Formula & Symmetry & System & Theory & Remark & Result \\
\hline
orthorhombic La$_{2}$YPdPt$_{2}$Sn$_{3}$ & Amm2 & - & r2SCAN & - & EFG tensor eigenvalue V$_{zz}$ for Pt 33.4 ×10²¹ V/m²; platinum electric field gradient (EFG) asymmetry parameter 0.10 \\
monoclinic Fe$_{2}$Co$_{3}$Pt$_{4}$ & C2/m & - & r2SCAN + spin-orbit coupling & - & orbital magnetic moment of iron with spins along [3 0 −1] 0.071 Bohr magnetons; m$_{orb}$(Fe) for M ∥ b 0.077 Bohr magnetons \\
rhombohedral ordered Sn$_{0.2}$Ge$_{0.8}$Te$_{0.8}$Se$_{0.2}$ & R3m & - & r2SCAN + spin-orbit coupling & The undoped crystal's own electrons and holes change the coefficient by 10 μV/K or more up to 10¹⁸ per cm³ at 600 K and up to 10¹⁹ at 900 K, and the second set's often at heavier doping and lower temperature too. Those values hang on the gap, and on giving electrons and holes the same relaxation time. r2SCAN usually makes a gap too narrow. HSE06 gives these bands a gap of 0.61 eV & undoped Seebeck coefficient at 600 K -17 uV/K; undoped Seebeck coefficient at 900 K -8 uV/K \\
Rb₂RuF₈ (rubidium ruthenium fluoride) & No. 12 & - & r2SCAN & - & m*$_{DOS}$ (electrons) 26 m_e; N$_{c}$ at 300 K 3.3e+21 per cm³; separation between the lowest conduction band and the next one of the same spin 0.09 eV; energy of the opposite-spin conduction band minimum above the CBM 0.00 eV; effective density of states in the valence band at 300 K 2.4e+21 per cm³ \\
monoclinic Rb$_{2}$NaAl$_{6}$F$_{21}$ & C2 & Nd$_{\mathrm{Na}}$ defect & r2SCAN with HSE06 band edges & further charges may be stable; By its imaginary polar vibration the perfect crystal would distort at 0 K, and these numbers are for the undistorted form; 4f levels left out & (0/+) level relative to the valence band maximum 9.20 eV; (0/+) level's depth below the conduction band minimum 0.36 eV \\
orthorhombic Cu$_{2}$AuGe & Pnma & - & r2SCAN & - & EFG tensor eigenvalue V$_{zz}$ for Au 4.02 ×10²¹ V/m²; gold electric field gradient (EFG) asymmetry parameter 0.29; modulus of the gold nuclear quadrupole coupling e²Qq/h 53.2 MHz; highest-frequency Au NQR line 27.0 MHz \\
hexagonal CaSc$_{5}$Al$_{3}$ & P6$_{3}$/mcm & - & r2SCAN & - & Curie point temperature 90 K \\
trigonal LaScIrO$_{6}$ & P-31c & iridium-193 Mössbauer spectra & r2SCAN & - & Ir quadrupole splitting -0.08 mm/s; EFG tensor eigenvalue V$_{zz}$ for Ir -0.50 ×10²¹ V/m²; iridium electric field gradient (EFG) asymmetry parameter 0.42 \\
orthorhombic MgCu$_{2}$Au & Pmmn & gold-197 Mössbauer spectra & r2SCAN & - & Au quadrupole splitting 0.77 mm/s; EFG tensor eigenvalue V$_{zz}$ for Au 6.81 ×10²¹ V/m²; gold electric field gradient (EFG) asymmetry parameter 0.65 \\
tetragonal MgMnFe$_{2}$C & P4/mmm & - & r2SCAN + spin-orbit coupling & - & magnetocrystalline anisotropy energy per unit volume 0.23 MJ/m³; magnetic anisotropy energy (MAE) 0.029 meV per magnetic atom \\
tetragonal Hf$_{3}$Ir$_{5}$B$_{2}$ & P4/mbm & - & r2SCAN + spin-orbit coupling & The undoped crystal's own electrons and holes change the coefficient by 10 μV/K or more up to 10²¹ per cm³ at 300 K, up to 10²¹ at 600 K and up to 10²¹ at 900 K, and the second set's often at heavier doping and lower temperature too. Those values, of which some even have their sign reversed, hang on the overlap, and on giving electrons and holes the same relaxation time. r2SCAN can close a real gap. HSE06 gives these bands no gap & undoped Seebeck coefficient at 300 K -1 uV/K \\
tetragonal Sc$_{2}$IrPt & P4/mmm & iridium-193 Mössbauer spectra & r2SCAN & - & Ir quadrupole splitting 1.13 mm/s; EFG tensor eigenvalue V$_{zz}$ for Ir 7.33 ×10²¹ V/m²; iridium electric field gradient (EFG) asymmetry parameter 0.00 \\